Simulation summary

Al2SeS (R3m), sheet, 1 layer by optB88-vdW (remark: doubtful) -> E<sub>vac</sub> − E<sub>CBM</sub> 4.1 eV